Computed values

- Ag2LiCl6 (P321): PBE+D3(BJ) (remark: doubtful: it includes the strain energy of another functional's geometry) formation energy -0.66 eV per atom
- FeMnY2O6 (Fm-3m), lattice parameters set to La2MnFeO6 values: r2SCAN net magnetic moment 0.71 μB per atom
- HgSiCSe, nanosheet, both in-plane lattice constants changed by +1.5%: WC calculated band gap 0.00 eV
- CaSc2Ge2 (P4mm): r2SCAN hole mass (harmonic mean over directions) 0.495 m_e
- CuCd2O2Cl2 (I4/mmm): TPSS density of states within about 0.2 eV of the Fermi level 0.165 states/eV per atom
- TiMgGeO5 (Amm2): PBEsol (remark: doubtful) hole mass (harmonic mean over directions) 1.081 m_e
- TlInN2 (Cm), +4.5% shear strain between [001] and [010]: PBEsol mean distance to the nearest neighbour 2.172 Å, shortest distance from N to its first shell of neighbours 2.148 Å, longest distance from N to its first shell of neighbours 2.245 Å
- NbTiSi4 (Pmma), biaxially strained by -3% in the (001) plane: r2SCAN longest distance from Si to its first shell of neighbours 3.155 Å, strain normal to the (001) plane 2.299 %
- SnSSe (P-3m1), biaxially strained by -1.6% in the (0001) plane: GW (G0W0@PBEsol) calculated smallest direct gap 1.673 eV
- ordered GaP0.4As0.4Sb0.2 (I-4m2): PBE0 calculated band gap 2.00 eV
- rock-salt NaBr, biaxially strained by -3.6% in the (001) plane: AM05 lowest optical phonon at the zone centre (negative if imaginary) 97.38 cm⁻¹, mean electronic relative permittivity 2.900, long-wavelength refractive index (mean over directions) 1.703, birefringence (extraordinary less ordinary index) 0.003 [lab value: unstrained NaBr (Fm-3m): refractive index 1.642 (at 589 nm); unstrained NaBr (NaCl structure, Fm-3m): electronic permittivity 2.6 (290 K)]
- ordered LiBr0.5Cl0.5 (P4/mmm): PET-MAD-S 1.6+D3(BJ) (machine-learned potential) volume 18.1 Å³ per atom
- Ga2AlScO6 (Cm): r2SCAN volume 10.3 Å³ per atom
- marcasite-type RuAs2 (Pnnm), +2.4% biaxial strain in the (001) plane: PBEsol longest distance from As to its first shell of neighbours 2.559 Å, strain normal to the (001) plane -1.170 %
- ordered Ge0.5Sn0.5O (P4mm): rVV10 calculated band gap 0.94 eV
- VWNb2O8 (Cmm2): r2SCAN longest distance from W to its first shell of neighbours 2.083 Å